Simulation summary

1. Ca$_2$MgO$_3$ in P$\bar{3}$m1, substitutional Cu impurity at the Mg site (CuMg), 1/4 substitution: r2SCAN+rVV10 total spin moment m$_s$ of the cell 1 Bohr magnetons, maximum local spin moment 0.619 Bohr magnetons
2. AcCN$_2$F in P2$_1$/m, neutral C self-interstitial (C$_\text{i}$), 40 atoms per supercell: r2SCAN+rVV10 total spin moment m$_s$ of the cell 2 Bohr magnetons, maximum local spin moment 0.290 Bohr magnetons
3. ZrW$_2$O$_8$, substitutional As impurity at the O site (AsO) (1-fold site) in a sheet, 1/24 substitution: r2SCAN+rVV10 total spin moment m$_s$ of the cell 1 Bohr magnetons, maximum local spin moment 0.387 Bohr magnetons
4. BaMg$_2$As$_2$O$_8$ in R$\bar{3}$, substitutional Sn impurity at the As site (SnAs), 1/8 substitution: r2SCAN+D3(BJ)-ATM total spin moment m$_s$ of the cell 1 Bohr magnetons, maximum local spin moment 0.607 Bohr magnetons
5. Bi2Sb2S3Te3, Pb substituting for Bi in a sheet, 1 in 4: DFT (LDA) (remark: doubtful) total spin moment m$_s$ of the cell 0.000 Bohr magnetons, maximum local spin moment 0.000 Bohr magnetons
6. La$_2$FeAlO$_6$ in C2/m, substitutional Si impurity at the Al site (SiAl), 1/4 substitution: DFT-PBEsol (remark: not the ground state) total spin moment m$_s$ of the cell 19 Bohr magnetons, maximum local spin moment 3.776 Bohr magnetons
7. ZrTi$_2$Sn$_2$S$_{10}$ in P3m1, substitutional Br impurity at the S site (BrS) (site 6 of 10), 1/30 substitution: r2SCAN+rVV10 (remark: doubtful) total spin moment m$_s$ of the cell 0.387 Bohr magnetons, maximum local spin moment 0.044 Bohr magnetons
8. CaAgRhH$_6$ in F$\bar{4}$3m, substitutional Na impurity at the Ca site (NaCa), 1/8 substitution: AM05 (remark: doubtful: the moment doesn't fit the electron count, so bands are partly filled on this k-mesh) total spin moment m$_s$ of the cell 0.776 Bohr magnetons, maximum local spin moment 0.037 Bohr magnetons
9. SrRuIrO$_6$ in P312, neutral interstitial F (F$_\text{i}$), 27 atoms per supercell: DFT-r2SCAN (remark: doubtful) total spin moment m$_s$ of the cell 2.021 Bohr magnetons, maximum local spin moment 1.351 Bohr magnetons
10. CsNaPH in P3m1, substitutional Ge impurity at the P site (GeP), Ge doping level: 16.7%: AM05 total spin moment m$_s$ of the cell 1 Bohr magnetons, maximum local spin moment 0.563 Bohr magnetons
11. Li7TaO6 in R3, Ge substituting for Ta, 1 in 4: DFT-PBEsol total spin moment m$_s$ of the cell 1 Bohr magnetons, maximum local spin moment 0.148 Bohr magnetons
12. RuTlTeO$_6$ in P312, neutral interstitial He (He$_\text{i}$), 27 atoms per supercell: HSE12 total spin moment m$_s$ of the cell 3.074 Bohr magnetons, maximum local spin moment 1.209 Bohr magnetons